First-principles data

At the PBEsol level, a neutral oxygen interstitial (Oᵢ) in tetragonal ordered Cd₀.₅Zn₀.₅Te (space group P4̄m2) (32 atoms per supercell, pure elements as reference) (remark: doubtful: it includes the strain energy of another functional's geometry) shows an E_form of -0.36 eV.
At the PET-OMat-S (machine-learned potential) level, a neutral vacancy on the scandium sublattice (V_Sc) (site 1 of 2) in orthorhombic Sc₄In₃N₇ (space group Immm) (28 atoms per supercell, pure elements as reference) shows an E_form of 8.74 eV.